r2SCAN predicts that K4SnAs2F14 (space group P-1) has a dNN(As–F) of 1.78 Å, a dNN(Sn–F) of 1.97 Å and a dNN(K–F) of 2.63 Å.

r2SCAN predicts that Sc4CoRh3 (space group Pmmm) has a dNN(Sc–Co) of 2.74 Å and a dNN(Sc–Rh) of 2.77 Å.